Simulation summary

Compound; Space group; System; Functional; net magnetization [Bohr magnetons per atom]
WVSe4; #14; FM spin arrangement; GGA-PBEsol; 0.20